Calculated properties

At the r²SCAN+rVV10 with PBEsol's Born charges and ε∞ level, perovskite LaLuO3 ((111) film at 0% biaxial strain, space group Pnma, pseudocubic axes a ≤ b ≤ c, single domain at 0 K and fixed strain) (remark: not checked against measurements) shows a large-signal ε_r (E ⊥ film plane, ±1 MV/cm) of 30.7, an out-of-plane polarization change ΔP_⊥ under an applied field of 1 MV/cm of 2.63 μC/cm² and a dielectric energy storage density under a field of 1 MV/cm perpendicular to the film of 1.33 J/cm³.
According to DFT-LDA, layered perovskite Sr₄Ti₃O₁₀ (Ruddlesden-Popper type) with Ba occupying 1 of the Sr sites in every 2 formula units (stress-free, space group Amm2, the ideal Ruddlesden-Popper cell's axes a ≤ b, single domain at 0 K and fixed strain) (remark: the same calculation in r2SCAN+rVV10 missed its lab check) has a dielectric constant along b between fields of ±1 MV/cm of 143, a P(1 MV/cm) − P(0) along b of 12.57 μC/cm² and an energy storage density at 1 MV/cm along b of 5.18 J/cm³.
At the GGA-PBEsol level, a rutile (101) TiO₂/GeO₂ SL (3/1 cation-layer stacking, stress-free P21/c structure, axes of ideal rutile, monodomain, clamped-cell response at 0 K) (remark: the same calculation in r2SCAN+rVV10 missed its lab check; undoped rutile TiO2 comes out much too soft) shows an out-of-plane ε_r between E = ±1 MV/cm of 60.7, an induced polarization P_ind (1 MV/cm, E ⊥ layers) of 5.28 μC/cm² and an energy storage density at 1 MV/cm perpendicular to the layers of 2.63 J/cm³.
According to GGA-PBEsol, B1 SrO with 4 substitutional Ba on the Sr sublattice per 16-formula-unit supercell (single stress-free SQS, space group P1, pseudocubic axes a ≤ b ≤ c, single-domain response at 0 K and constant strain) (remark: not checked against measurements) has a differential permittivity along a averaged over fields from −1 to +1 MV/cm of 32.4, an a-axis polarisation induced by a field of 1 MV/cm of 2.78 μC/cm² and an energy storage density at 1 MV/cm along the a axis of 1.38 J/cm³.
At the GGA-PBEsol level, TiO₂ (rutile, 12 f.u.) with B-for-Ti substitution (×3) and interstitial B (×1) (most stable of the configurations considered, sp. gr. P1, a ≤ b (ideal rutile axes), single domain at 0 K, cell fixed at its stress-free shape and volume) (remark: the same calculation in r2SCAN+rVV10 missed its lab check; the rutile cell is partly reconstructed; the rutile cell can't hold a distortion that may lower it; the cell is polar, so this may be a frozen ferroelectric's response; undoped rutile TiO2 comes out much too soft) shows a differential permittivity along a averaged over fields from −1 to +1 MV/cm of 55.8, an induced dipole moment per unit volume along a at 1 MV/cm (stiffer bias polarity) of 4.45 μC/cm², a capacitive energy density at an a-axis electric field of 1 MV/cm with the stiffer polarity of 2.19 J/cm³, a P_ind at 1 MV/cm along the more polarizable of +a and −a of 5.25 μC/cm² and an energy storage density at 1 MV/cm along the a axis, in the softer sense of 2.72 J/cm³.
According to DFT-LDA, perovskite-phase BaTiO₃ with 2 erbium substituted for titanium and 1 oxygen vacancy for every 8 formula units (lowest-energy config. found, stress = 0, SG P1, pseudocubic a ≤ b ≤ c, single domain, 0 K, const. strain) (remark: the same calculation in r2SCAN+rVV10 missed its lab check) has a c-axis relative permittivity between −1 and +1 MV/cm of 29.9, a field-induced polarisation along c at 1 MV/cm, stiffer sense of 2.45 μC/cm², a stored energy density U for a 1 MV/cm field in the less polarizable sense of the c axis of 1.21 J/cm³, an induced polarization P_ind at E = 1 MV/cm (along c, softer polarity) of 2.68 μC/cm² and a capacitive energy density at a c-axis field of 1 MV/cm (dielectrically softer polarity) of 1.36 J/cm³.
At the DFT-LDA level, perovskite-phase BaZrO₃ with Hf occupying 4 of the Zr sites in 8 formula units (single stress-free SQS, space group P2/m, pseudocubic axes a ≤ b ≤ c, single-domain response at 0 K and constant strain) (remark: not checked against measurements; its symmetry isn't settled) shows a differential permittivity along a averaged over fields from −1 to +1 MV/cm of 44.5, an a-axis polarisation induced by a field of 1 MV/cm of 3.85 μC/cm² and an energy storage density at 1 MV/cm along the a axis of 1.93 J/cm³.
According to r²SCAN+rVV10 with PBEsol's Born charges and ε∞, a (001) superlattice composed of the perovskites SrZrO₃ and BaZrO₃ (cation planes alternating 1 then 1, stress-free, P21/m, a ≤ b in pseudocubic axes, single domain at 0 K, constant-strain (clamped)) (remark: not checked against measurements; its symmetry isn't settled) has an out-of-plane ε_r between E = ±1 MV/cm of 41.8, an induced polarization P_ind (1 MV/cm, E ⊥ layers) of 3.61 μC/cm² and an energy storage density at 1 MV/cm perpendicular to the layers of 1.80 J/cm³.